Formula, Symmetry, Case, Method, Result
Hg₆SSe₄Te, Cm, -, HSE06, formation energy from the elements -0.27 eV atom⁻¹
Cd3Zn2SeTe4, Imm2, "(010) surface, 8.8 Å film", HSE06, calculated band gap 2.06 eV
Ti-Mo-Au compound Ti₂MoAu, Fm-3m, "(110) surface plane, 6.7 Å thick film", HSE06, electron work function 4.49 eV
calcium scandium platinum phosphide (Ca₂ScPt₇P₃), I-4m2, "Va_Pt⁰ defect (site 3 of 4), supercell size: 26 atoms", BEEF-vdW, DOS near EF (about ±0.4 eV) 0.350 states/eV per atom